First-principles data

| compound | space group | method | result |
|---|---|---|---|
| ZnCu₄Y₂Ge₃ | P4̄m2 | r²SCAN | ρλ along the worst axis 20.9 ×10⁻¹⁶ Ω m² |
| NpAgKS₃ | Cmcm | r²SCAN | magnetisation μ0M 0.23 T |
| CuPd₃Sc₂ | P3̄m1 | r²SCAN | average imaginary part of the interband relative permittivity (800–2500 nm) 26 |
| Pd₃CoNa₄O₈ | C2/m | r²SCAN+U | dNN(Co–O) 1.90 angstrom; dNN(Pd–O) 2.01 angstrom; dNN(Na–O) 2.26 angstrom |
| Ga₅Rh₄Co | P4/mmm | r²SCAN | d ln M/d ln V 1.75; bulk modulus 201 GPa |
| CsFePO4·6H2O | P1 | r²SCAN+U | formation enthalpy -1.45 eV/atom |
| Gd₄O₇BCl | P2₁/c | r²SCAN | electron effective mass me* along the b direction 5.5 m_e |
| RhPb₂F₇ | P2₁/c | r²SCAN | rhodium electric field gradient (Vzz) -2.12 ×10²¹ V/m²; Rh quadrupolar asymmetry parameter ηQ 0.89 |
| MnIrSb6 | C2/m | r²SCAN+rVV10 | V/N 25.7 Å³/atom |
| SnHf₄Te₅ | C2/m | r²SCAN+rVV10 | average atomic basin volume of hafnium from Bader analysis 15.6 Å3; average atomic basin volume of tin from Bader analysis 30.9 Å3; average atomic basin volume of tellurium from Bader analysis 37.5 Å3 |
| HfGeSe | P4/nmm | r²SCAN | L* 70; a* (CIELAB colour) -2; color parameter b* -2; C* 3 |
| Pt₅Ti | Cmmm | r²SCAN | dNN(Ti–Pt) 2.70 angstrom; nearest-neighbour Pt–Pt distance 2.73 angstrom |
| Sn₂MgSrCl₈ | P2/m | r²SCAN+rVV10 | electron effective mass for density of states calculations 1.8 m_e; conduction band effective density of states Nc at 300 K 5.9e+19 cm⁻³; energy separation to the next conduction band 0.33 eV; hole mass 1.2 m_e; hole DOS mass mdh 1.7 m_e; Nv at 300 K 5.6e+19 cm⁻³ |
| PdMo₂Nb₃ | P4/mmm | r²SCAN | R at λ = 450 nm 58 %; R at λ = 550 nm 66 %; R at λ = 633 nm 67 %; R at λ = 650 nm 68 % |
| IrRhSc₂ | P4/mmm | r²SCAN | average imaginary part of the interband relative permittivity (800–2500 nm) 54 |
| NiLaBaO₄ | I4mm | r²SCAN+U | d ln M/d ln V 1.27; bulk modulus 133 GPa |